Calculated properties

- bare (111)-oriented rhodium surface, Ru atom (bonded to 6 C, and to 4 Rh of the surface) of intact adsorbed RuCp2, adsorbate coverage of 1.01 per nm²: PBEsol ΔSCF on r2SCAN+rVV10 geometries (remark: not checked against measurements; partly dissociated, with a bond stretched by over 18%; at best metastable, as a reacted form is lower; less sure for a transition metal in a compound) core-level Ru 3d5/2 binding-energy shift (relative to Ru bonded to 10 C in gaseous RuCp2, after adding the adsorbate-free surface's work function) -0.68 eV